1. low-density amorphous InGaZnO4 (5.53 g/cm³), O vacancy (charge +1; the missing O was bonded to 3 In and 1 Zn; nearest metals In at 1.9 Å, Zn at 2.2 Å, In at 2.5 Å, In at 2.8 Å and In at 2.9 Å): LAK on r²SCAN geometries (remark: not checked against measurements; a learned potential made the glass; this form is never the stable one in HSE06) rms EPR linewidth ΔB_rms (whole pattern, In, Ga and H hyperfine structure) 244.7 mT, root-mean-square width of the entire electron spin resonance spectrum arising from indium, gallium and hydrogen hyperfine interactions (neglecting the nucleus that broadens it most) 26.5 mT, participation ratio (PR) of the spin density as a fraction of a roughly 170-atom cell 0.055
2. amorphous In-Ga-O with In:Ga = 1:5, O vacancy (charge +1; the missing O was bonded to 1 In and 2 Ga; nearest metals Ga at 2.1 Å, In at 2.1 Å, Ga at 2.6 Å, Ga at 2.9 Å and Ga at 3.4 Å): LAK on r²SCAN geometries (remark: not checked against measurements; a learned potential made the glass; it may ionize in a larger cell; this form is never the stable one in HSE06) rms EPR linewidth ΔB_rms (whole pattern, In, Ga and H hyperfine structure) 280.3 mT, root-mean-square width of the entire electron spin resonance spectrum arising from indium, gallium and hydrogen hyperfine interactions (neglecting the nucleus that broadens it most) 31.1 mT, participation ratio (PR) of the spin density as a fraction of a roughly 180-atom cell 0.072
3. amorphous Ga2O3, O vacancy holding one H (charge 0; as H on metal; the missing O was bonded to 3 Ga; nearest metals Ga at 2.2 Å, Ga at 2.4 Å, Ga at 2.6 Å, Ga at 3.1 Å and Ga at 3.3 Å): r2SCAN meta-GGA (remark: not checked against measurements; a learned potential made the glass; this form is never the stable one in HSE06) rms EPR linewidth ΔB_rms (whole pattern, In, Ga and H hyperfine structure) 181.0 mT, root-mean-square width of the entire electron spin resonance spectrum arising from indium, gallium and hydrogen hyperfine interactions (neglecting the nucleus that broadens it most) 2.7 mT, participation ratio (PR) of the spin density as a fraction of a roughly 180-atom cell 0.014
4. amorphous In-Ga-Zn-O (In:Ga:Zn = 1:3:2), O vacancy (charge +1; the missing O was bonded to 3 Ga; nearest metals Ga at 1.7 Å, Ga at 1.7 Å, Zn at 3.1 Å, Ga at 3.3 Å and Zn at 3.3 Å): LAK on r²SCAN geometries (remark: not checked against measurements; a learned potential made the glass; this form is never the stable one in HSE06) rms EPR linewidth ΔB_rms (whole pattern, In, Ga and H hyperfine structure) 81.3 mT, root-mean-square width of the entire electron spin resonance spectrum arising from indium, gallium and hydrogen hyperfine interactions (neglecting the nucleus that broadens it most) 10.8 mT, participation ratio (PR) of the spin density as a fraction of a roughly 170-atom cell 0.041
5. amorphous Ga-Zn oxide (Ga:Zn = 1:1), interstitial H (charge 0; as H on metal; nearest metals Zn at 1.7 Å, Zn at 1.8 Å, Ga at 3.2 Å, Ga at 3.3 Å and Ga at 3.3 Å): LAK on r²SCAN geometries (remark: not checked against measurements; a learned potential made the glass; the structure isn't a minimum in HSE06; this form is never the stable one in HSE06) rms EPR linewidth ΔB_rms (whole pattern, In, Ga and H hyperfine structure) 12.8 mT, root-mean-square width of the entire electron spin resonance spectrum arising from indium, gallium and hydrogen hyperfine interactions (neglecting the nucleus that broadens it most) 1.7 mT, participation ratio (PR) of the spin density as a fraction of a roughly 160-atom cell 0.058